First-principles data

We ran HSEsol on a neutral S vacancy (V_S) (next to 2 Hf and 1 Ti) in monoclinic ordered Hf0.25Ti0.5Zr0.25S2 in #10 (24-atom cell) (remark: doubtful: the moment doesn't fit the electron count, so bands are partly filled on this k-mesh) and found that its calculated electronic gap between occupied and empty levels is 0.000 eV, its net μ_spin per cell is 1.248 μ_B and its largest single-site spin moment (m_max) is 0.357 μ_B. We ran rev-vdW-DF2 on Ga3Al2As4Sb in R3m and found that its calculated electronic gap between occupied and empty levels is 0.000 eV. We ran PBE+D4 on triclinic BiSbSeTe2 in #2 (remark: doubtful: the k-points may have missed a band edge, or a crossing of bands) and found that its calculated electronic gap between occupied and empty levels is 0.077 eV. When P substituting for Si (site 5 of 9) in Ge5Si9 in Imm2 (11.1% P) is calculated with revTPSS, the calculated electronic gap between occupied and empty levels is 0.000 eV.